Computed values

Calculations on the Sr_Hf–Fᵢ pair in monoclinic hafnium oxide (space group P2₁/c, #14) (defect charge of -3) with r²SCAN (remark: such values missed their lab check) yield an O 1s E_B(defective) − E_B(pristine) in the initial-state picture for an atom 2.1 Å from the defect centre of -1.45 eV, an O 1s E_B(defective) − E_B(pristine) in the initial-state picture for an atom 2.2 Å from the defect centre of -1.31 eV, an O 1s E_B(defective) − E_B(pristine) in the initial-state picture for an atom 2.7 Å from the defect centre of -0.93 eV, an O 1s E_B(defective) − E_B(pristine) in the initial-state picture for an atom 2.8 Å from the defect centre of -1.06 eV, an O 1s E_B(defective) − E_B(pristine) in the initial-state picture for an atom 2.9 Å from the defect centre of -0.69 eV and an oxygen 1s initial-state core-level shift (CLS) in binding energy with respect to the pristine crystal, for the one atom with the lower value among 2 inequivalent types 3.0 Å from the center of the defect of -0.61 eV.

Calculations on F on O's site next to Ge on Y's site in cubic Y2O3 (space group Ia-3) (charge +2, on the Y site with 6 O at 2.25 to 2.33 Å) with r²SCAN (remark: such values missed their lab check) yield an O 1s E_B(defective) − E_B(pristine) in the initial-state picture for an atom 1.9 Å from the defect centre of 1.57 eV, an oxygen 1s initial-state core-level shift (CLS) in binding energy with respect to the pristine crystal, for the one atom with the lower value among 2 inequivalent types 2.0 Å from the center of the defect of 1.51 eV, an O 1s BE(defective) − BE(pristine), initial state only, single atom, higher-valued of 2 kinds of site at 2.0 Å from the defect centre of 1.57 eV, an O 1s E_B(defective) − E_B(pristine) in the initial-state picture for an atom 3.2 Å from the defect centre of 1.57 eV, an oxygen 1s initial-state core-level shift (CLS) in binding energy with respect to the pristine crystal, for the one atom with the lower value among 2 inequivalent types 3.4 Å from the center of the defect of 0.07 eV and an O 1s BE(defective) − BE(pristine), initial state only, single atom, higher-valued of 2 kinds of site at 3.4 Å from the defect centre of 0.54 eV.

With r²SCAN, we obtain for the N_O–V_Al pair in rhombohedral perovskite lanthanum aluminate (defect charge of +2) (remark: such values missed their lab check) an initial-state E_B(defective) − E_B(pristine) for O 1s, averaged over 2 atoms 1.7 Å from the defect center of 4.11 eV, an O 1s E_B(defective) − E_B(pristine) in the initial-state picture for an atom 2.5 Å from the defect centre of -0.42 eV, an O 1s E_B(defective) − E_B(pristine) in the initial-state picture for an atom 2.6 Å from the defect centre of -0.48 eV, an initial-state E_B(defective) − E_B(pristine) for O 1s, averaged over 2 atoms 2.8 Å from the defect center of 0.49 eV, an initial-state E_B(defective) − E_B(pristine) for O 1s, averaged over 2 atoms 3.1 Å from the defect center of 0.56 eV and an O 1s E_B(defective) − E_B(pristine) in the initial-state picture for an atom 3.3 Å from the defect centre of -0.42 eV.

Calculations on Hf on Ge's site next to a vacancy of Ge in α-quartz GeO2 (space group P3121) (charge 0) with r²SCAN (remark: such values missed their lab check) yield an initial-state ΔBE(O 1s) w.r.t. perfect crystal (one atom at r = 3.4 Å from defect center, 3rd highest value of 3 site types at this r) of -0.32 eV, an O 1s BE shift vs. defect-free bulk in the initial-state approximation (single atom 3.4 Å from the defect centre, 2nd highest in value of 3 environments at this distance) of 1.58 eV, an oxygen 1s initial-state core-level shift (CLS) in binding energy with respect to the pristine crystal, for the one atom with the highest value among 3 inequivalent types 3.4 Å from the center of the defect of 1.96 eV, an O 1s E_B(defective) − E_B(pristine) in the initial-state picture for an atom 3.5 Å from the defect centre of -0.16 eV, an O 1s E_B(defective) − E_B(pristine) in the initial-state picture for an atom 3.6 Å from the defect centre of -0.26 eV and a Ge 2p E_B(defective) − E_B(pristine) in the initial-state picture for an atom 3.7 Å from the defect centre of 0.40 eV.

Calculations on the Al_Zr–Hf_Zr pair in m-zirconia (defect charge of -1) with r²SCAN (remark: such values missed their lab check) yield an O 1s E_B(defective) − E_B(pristine) in the initial-state picture for an atom 3.0 Å from the defect centre of -0.12 eV, an O 1s E_B(defective) − E_B(pristine) in the initial-state picture for an atom 3.1 Å from the defect centre of -0.47 eV, an oxygen 1s initial-state core-level shift (CLS) in binding energy with respect to the pristine crystal, for the one atom with the lower value among 2 inequivalent types 3.3 Å from the center of the defect of -0.45 eV, an O 1s BE(defective) − BE(pristine), initial state only, single atom, higher-valued of 2 kinds of site at 3.3 Å from the defect centre of -0.14 eV, an O 1s E_B(defective) − E_B(pristine) in the initial-state picture for an atom 3.7 Å from the defect centre of -0.17 eV and an O 1s E_B(defective) − E_B(pristine) in the initial-state picture for an atom 4.3 Å from the defect centre of -0.78 eV.

With r²SCAN, we obtain for Ca on Ga's site next to Ge on Ga's site in beta-Ga2O3 (space group C2/m) (charge 0, on the Ga site with 6 O at 1.94 to 2.07 Å and the Ga site with 4 O at 1.84 to 1.87 Å) (remark: such values missed their lab check) an O 1s E_B(defective) − E_B(pristine) in the initial-state picture for an atom 1.0 Å from the defect centre of 0.11 eV, an O 1s E_B(defective) − E_B(pristine) in the initial-state picture for an atom 2.3 Å from the defect centre of 0.73 eV, an O 1s E_B(defective) − E_B(pristine) in the initial-state picture for an atom 2.4 Å from the defect centre of -0.79 eV, an O 1s E_B(defective) − E_B(pristine) in the initial-state picture for an atom 2.5 Å from the defect centre of -0.49 eV, an O 1s E_B(defective) − E_B(pristine) in the initial-state picture for an atom 2.9 Å from the defect centre of 0.77 eV and an O 1s E_B(defective) − E_B(pristine) in the initial-state picture for an atom 3.0 Å from the defect centre of 0.57 eV.

Calculations on the C_O–Mg_Hf pair in HfZrO₄ (HZO) (space group Pc, #7) (polar orthorhombic, layer-by-layer Hf/Zr ordering on (001), defect charge -2, O site (nearest neighbors: 2 Hf at 2.04–2.14 Å, 1 Zr at 2.17 Å)) with r²SCAN (remark: such values missed their lab check) yield an O 1s E_B(defective) − E_B(pristine) in the initial-state picture for an atom 3.2 Å from the defect centre of -0.41 eV, an O 1s E_B(defective) − E_B(pristine) in the initial-state picture for an atom 3.5 Å from the defect centre of -0.44 eV, an O 1s E_B(defective) − E_B(pristine) in the initial-state picture for an atom 3.6 Å from the defect centre of -0.24 eV and an O 1s E_B(defective) − E_B(pristine) in the initial-state picture for an atom 3.8 Å from the defect centre of 0.03 eV.

With r²SCAN, we obtain for the Ga_Al–Y_Al pair in alpha-alumina (defect charge of 0) (remark: such values missed their lab check) an initial-state E_B(defective) − E_B(pristine) for O 1s, averaged over 3 atoms 1.6 Å from the defect center of -0.23 eV, a mean O 1s BE shift vs. defect-free bulk in the initial-state approximation (3 atoms 2.9 Å from the defect centre, lower-valued of 2 groups at this distance) of -0.30 eV, an oxygen 1s initial-state chemical shift in binding energy, referenced to the perfect lattice and averaged over the 3 atoms in the higher-valued of 2 distinct sets lying 2.9 Å from the centre of the defect of 0.12 eV and an initial-state E_B(defective) − E_B(pristine) for O 1s, averaged over 2 atoms 4.6 Å from the defect center of -0.20 eV.

With r²SCAN, we obtain for Cu on Zn's site next to Ga on Zn's site in wurtzite ZnO (space group P63mc) (charge 0) (remark: such values missed their lab check) an O 1s E_B(defective) − E_B(pristine) in the initial-state picture for an atom 1.2 Å from the defect centre of 0.02 eV, an O 1s E_B(defective) − E_B(pristine) in the initial-state picture for an atom 2.4 Å from the defect centre of -0.15 eV, an oxygen 1s initial-state core-level shift (CLS) in binding energy with respect to the pristine crystal, for the one atom with the lower value among 2 inequivalent types 2.5 Å from the center of the defect of -0.50 eV, an O 1s BE(defective) − BE(pristine), initial state only, single atom, higher-valued of 2 kinds of site at 2.5 Å from the defect centre of 0.58 eV, an O 1s E_B(defective) − E_B(pristine) in the initial-state picture for an atom 2.7 Å from the defect centre of 0.56 eV and an O 1s E_B(defective) − E_B(pristine) in the initial-state picture for an atom 3.4 Å from the defect centre of -0.20 eV.

With r²SCAN, we obtain for the Si_In–Zn_In pair in bixbyite indium oxide (space group Ia3̄, #206) (defect charge 0, In site with CN = 6, host d(In–O) = 2.13–2.23 Å) (remark: such values missed their lab check) an O 1s E_B(defective) − E_B(pristine) in the initial-state picture for an atom 1.1 Å from the defect centre of -0.34 eV, an O 1s E_B(defective) − E_B(pristine) in the initial-state picture for an atom 2.4 Å from the defect centre of -0.11 eV, an O 1s E_B(defective) − E_B(pristine) in the initial-state picture for an atom 2.5 Å from the defect centre of 0.39 eV, an O 1s E_B(defective) − E_B(pristine) in the initial-state picture for an atom 2.6 Å from the defect centre of 0.41 eV, an oxygen 1s initial-state core-level shift (CLS) in binding energy with respect to the pristine crystal, for the one atom with the lower value among 2 inequivalent types 2.7 Å from the center of the defect of -0.32 eV and an O 1s BE(defective) − BE(pristine), initial state only, single atom, higher-valued of 2 kinds of site at 2.7 Å from the defect centre of -0.03 eV.

With r²SCAN, we obtain for Al on La's site next to interstitial H in hexagonal La2O3 (space group P-3m1) (charge +1) (remark: such values missed their lab check) an O 1s E_B(defective) − E_B(pristine) in the initial-state picture for an atom 1.5 Å from the defect centre of 0.26 eV, an O 1s E_B(defective) − E_B(pristine) in the initial-state picture for an atom 1.6 Å from the defect centre of 0.24 eV, an O 1s E_B(defective) − E_B(pristine) in the initial-state picture for an atom 2.2 Å from the defect centre of 1.56 eV, an O 1s E_B(defective) − E_B(pristine) in the initial-state picture for an atom 2.7 Å from the defect centre of 0.22 eV, an O 1s E_B(defective) − E_B(pristine) in the initial-state picture for an atom 2.8 Å from the defect centre of 0.34 eV and an O 1s E_B(defective) − E_B(pristine) in the initial-state picture for an atom 3.5 Å from the defect centre of -0.22 eV.